At the r²SCAN ΔSCF on r²SCAN+rVV10 geometries level, an Al atom (in AlCl2; bonded to 2 Cl, and to 2 O of the surface) of reacted AlCl3 (split into AlCl2 (on O) and CH3Cl (with CH3 from the slab, with no bond to the surface)) on (101) facet of SiO2 in the α-cristobalite phase capped with 4.9 OCH3 per nm² (adsorbed at a surface density of 0.61 × 10¹⁴ per cm²) (remark: its lab check passed, but had no case like this; its calibration, in a metal, may not carry over; other products may be lower) shows an EB(Al 2p3/2) (adsorbate-free surface E_vac = 0, calibrated to one experimental line) of 79.80 eV.